formula & theory & remark & E$_{ads}$ (vs. isolated atom, negative = bound) [eV] \\
\hline
isolated nickel adatom on a two-layer pseudomorphic nickel film on the (111) surface of copper & r2SCAN+rVV10 & this method missed its lab check on metal adatoms; the added element's arrangement is assumed & -3.552 \\